[PBEsol] Ta (Im-3m), Fe on Ta's site (remark: this method missed its lab check): isotropic elastic dipole (positive for lattice expansion) = -10.1 eV